1. cubic TaW (#221): r²SCAN shear modulus 72 GPa, Young's modulus 197 GPa
2. tetragonal Zn2SnSe4 (#82): r²SCAN+rVV10 shear modulus 24 GPa, Young's modulus 61 GPa